Crystal & Symmetry & System & Functional & Remark & Result \\
\hline
a Si dangling bond (backed by two Si and one O) near the interface of HfO2/SiO2 on Si(001) & - & 0.6 Å into the Si from interface 1, the upper (001) face of Si against SiO2, total charge 0, reaction: Si-H + HCl → Si-Cl + H2 & HSE06 & one path at one site in one model; not checked against measurements & activation energy of the forward reaction 2.59 eV \\
a 3-atom Au cluster on bare α-Al2O3(0001) & - & lowest form found, unreacted with the surface & PBEsol & the same calculation in r2SCAN+rVV10 missed its lab check; the flat form isn't level & −E_form per atom of the adsorbed cluster, relative to isolated adatoms (positive = stable) 1.27 eV; reaction energy for cluster(N) → cluster(N−1) + isolated adatom, all adsorbed 1.36 eV; energy per atom relative to the bulk metal 1.45 eV; mean adsorption energy per atom relative to free atoms (positive = exothermic) 2.28 eV \\
clean tungsten (110) surface & - & reaction HfCp(NMe2)3 → C11H22HfN3* + H* (by C-H scission; HfCp(NMe2)3 = (cyclopentadienyl)tris(dimethylamido)hafnium) at a full inhibitor layer of benzotriazole (bound by benzotriazole → C6H5N3*; 2.0 per nm²), 1.48 nm² of surface per supercell & r²SCAN+rVV10 & an unconfirmed saddle & C–H distance of the forming or breaking bond in the activated complex 1.83 Å; H–W distance of the forming or breaking bond in the activated complex 1.96 Å; C–W distance of the forming or breaking bond in the activated complex 3.50 Å \\
atomic F on O-precovered Ir(111) (7.8 O/nm²) & - & slab area 1.03 × 10⁻¹⁴ cm² per cell & RPBE//rev-vdW-DF2 & the same calculation in rev-vdW-DF2 missed its lab check on clean surfaces & E_ads (negative if bound) -2.80 eV; change in adsorption energy relative to the clean surface (positive = weaker binding) 0.39 eV \\
IGZO & No. 10 & Hf(Ga) center, cation-ordered structure, lowest-energy configuration for each charge state & HSE06 & not checked against measurements & ΔV_rel (q = +1, EF = EV) 11.4 Å³; defect relaxation volume in charge state +1 at EF = E_CBM 15.1 Å³; slope of defect formation energy vs. (001) biaxial tensile strain, charge state +1, Fermi level at VBM 44 meV/%; formation energy change per unit tensile strain under [100] uniaxial stress, q = +1, EF at the valence band maximum 15 meV/% \\
a-HfO2 (6.7 OH/nm²) & - & reaction HfCl4 → HfCl3* + Cl* at a full inhibitor layer of (dimethylamino)trimethylsilane (bound by SiMe3(NMe2) + H* → SiC3H9* + C2H7N; 2.5 per nm²), less one molecule per cell,, 1.19 nm² of surface per supercell & r²SCAN+rVV10 & not checked against measurements; an unconfirmed saddle; one patch of a glass that a learned potential made & transition-state energy relative to the separated reactants -1.56 eV; activation barrier from the adsorbed state 0.85 eV; change in transition-state energy due to the inhibitor (inhibited − uninhibited, most favorable site on each) 0.72 eV \\
gaseous InMe(SMe) & - & name: (methanethiolato)(methyl)indium & binary-encounter-Bethe (BEB) theory on Hartree-Fock orbitals with an ωB97M-V threshold & not checked against measurements & maximum of the total ionization cross section σ_ion(E) for electron collisions 14.2 Å²; electron impact energy at maximum σ_ion 67 eV \\
gaseous CoH(chd)⁻ & - & quartet, anion of: (1,3-cyclohexadiene)hydridocobalt & PBE0-D3(BJ)//ωB97X-D3(BJ) & the doublet is spin-contaminated, so the true gap may differ much; a ground state's spin is unsure & Eel(doublet) − Eel(quartet) 0.14 eV \\
amorphous HfF4 & - & reaction Hf(NH3)* + 4 F* → Hf vacancy + HfF4(NH3)(g) at a top Hf atom (originally bonded to 6 F), 1.39 nm² cell & r²SCAN+rVV10 & not checked against measurements; one site of one small amorphous model & E_des(etch product) 3.62 eV \\
gas-phase reaction SiCl3(OtBu) → SiCl3(OH) + Me2C=CH2 & - & - & CCSD(T)//PBE0-D3(BJ) & not checked against measurements & ΔH(298 K) of reaction 64.3 kJ mol⁻¹ \\
isolated neutral Cl–Pd diatomic system & - & lowest state found, head-on (180° c.m. scattering), c.m. energies & scalar-relativistic CCSD(T) & not checked against measurements & minimum approach distance at an energy of 1 eV 1.718 Å; minimum approach distance at an energy of 3 eV 1.638 Å; minimum approach distance at an energy of 10 eV 1.475 Å; minimum approach distance at an energy of 30 eV 1.266 Å; minimum approach distance at an energy of 100 eV 1.012 Å; minimum approach distance at an energy of 300 eV 0.796 Å \\
gas-phase electron-impact dissociative ionization Fe(CO)(NO)2 + e⁻ → NO⁺ + Fe(CO)(NO) + 2e⁻ & - & - & B2GP-PLYP-D3(BJ)//ωB97X-D3(BJ) & not checked against measurements & Eth (thermochemical, 0 K) 11.16 eV \\
a-SiO2 (4.1 OH/nm²) & - & reaction C3H9OSi* + H* → C3H10OSi at a full inhibitor layer of hexamethyldisilazane (bound by SiMe3(NHSiMe3) + H* → SiC3H9* + SiC3H11N; 2.8 per nm²), 1.45 nm² of surface per supercell & transition-state theory on r²SCAN+rVV10 & this method missed its lab check on layers' densities and losses; one patch of a glass that a learned potential made; the slab has a lower form; with estimated vibrations & Ea for desorption of the gaseous product (Arrhenius, 250 °C) 0.57 eV; log10(ν_des / s⁻¹) of the gaseous product at 250 °C 17.4; log10[k_des(product) (s⁻¹)] at 250 °C 11.9 \\
diamond-cubic germanium & - & (Bi(Ge)–V(Ge)) defect complex, spin-polarized, total moment 2 μB at charge state -1 and 1 μB at charge state -2 & HISS & the spin is unsure; such values missed their lab check & Franck–Condon shift dFC in charge state -1, from the geometry of charge state -2 0.11 eV; S (q = -1, from the q = -2 geometry) 8.5; effective phonon energy ħΩ in charge state -1, along the -1/-2 configuration coordinate 13 meV; Franck–Condon shift dFC in charge state -2, from the geometry of charge state -1 0.12 eV; S (q = -2, from the q = -1 geometry) 8.6; effective phonon energy ħΩ in charge state -2, along the -1/-2 configuration coordinate 14 meV \\
rhombohedral perovskite lanthanum aluminate & - & H(i) center, energetically preferred configuration in each charge state & HSE06 & rough, as the host's stress is far from linear; it may have changed its form; not checked against measurements & strain-induced shift in formation energy for the lowest-energy defect orientation, uniaxial stress along [100], -1% strain, q = +1, EF = E_VBM 28 meV \\
TS for gas-phase activation of H2 by Co(CH2CHCH2)(CO)2 via oxidative addition to form CoH2(CH2CHCH2)(CO)2 & - & step 1 of the 2-step singlet mechanism & ωB97X-D3(BJ) & - & imaginary frequency magnitude 203 1/cm; overall charge on the first reactant's atoms by Hirshfeld (stockholder) partitioning -0.04 e \\
the gas-phase dissociation Ta(NEt)H3 → Ta(NEt)H2 + H & - & - & CCSD(T)//ωB97X-D3(BJ) & not checked against measurements & energy required to break the bond at T = 0 K 3.43 eV \\
bare Mo(110) & - & reaction Ru(EtCp)2 → C14H17Ru* + H* (by C-H scission; Ru(EtCp)2 = bis(ethylcyclopentadienyl)ruthenium), 1.12 nm² cell, gas at 10 Pa & transition-state theory on optB88-vdW//r²SCAN+rVV10 & r2SCAN+rVV10 missed its lab check on sticking probabilities; crowded by its periodic images & log10(k_−1/s⁻¹) for the reverse step at 250 °C 1.3; log10 of the reaction probability at 250 °C 0.0 \\
isolated neutral Na–Rh diatomic system & - & lowest-energy state found, separate α and β spatial orbitals & scalar-relativistic LDA & unlike r2SCAN's & net number of unpaired electrons at 0.2 Å 0.00; net number of unpaired electrons at 0.25 Å 0.00 \\
gaseous WO2(OH)(OtBu) & - & name: (tert-butoxo)(hydroxo)dioxotungsten & B2GP-PLYP-D3(BJ)//ωB97X-D3(BJ) & not checked against measurements & adiabatic ionization energy (AIE) 9.89 eV; EA (adiabatic) 0.76 eV; negative-ion vertical detachment energy 2.06 eV \\
perovskite polymorph of SrZrO3 & - & (001) layer biaxially strained by -2%, P21/m space group, pseudocubic a axis no longer than b & PBEsol on r²SCAN+rVV10 geometries & not checked against measurements & average a-axis dynamical effective charge of strontium 2.48 e; average Sr Born charge Z* parallel to b 2.43 e; average c-axis Born charge of strontium 2.57 e; average a-axis dynamical effective charge of zirconium 5.99 e; average Zr Born charge Z* parallel to b 6.00 e; average c-axis Born charge of zirconium 5.79 e \\
SiHI2/CoSi2(111) (Si-terminated, Si precoverage 16.1 nm⁻²) & - & slab area 1.12 × 10⁻¹⁴ cm² per cell & rev-vdW-DF2 & - & net QTAIM charge on the adsorbate -0.06 e; Δφ on adsorption -0.14 eV; top harmonic vibrational frequency of the adsorbed species 2134 1/cm \\
amorphous In-Ga-Zn-O (In:Ga:Zn = 1:1:4) & - & O atom (bonded to 1 In, 1 Ga and 1 Zn; 3.70 Å from the defect) at an O vacancy holding two H (charge 0; as two H on metals; the missing O was bonded to 1 Ga and 2 Zn; nearest metals Zn at 1.8 Å, Zn at 1.9 Å, Ga at 2.4 Å, Zn at 3.3 Å and Ga at 3.3 Å) & LAK on r²SCAN geometries & such values missed their lab check; a learned potential made the glass & ¹⁷O QCC (C_Q) 4.63 MHz \\
hydrogen-occupied oxygen vacancy (one H) in a-In-Ga-Zn-O, metal atomic ratio In:Ga:Zn = 3:1:1 & - & defect charge 0, H bridging Zn and In at 1.74 and 1.93 Å respectively, H to nearest O 2.46 Å & r2SCAN & a learned potential made the glass & Bader charge of H -0.40 e \\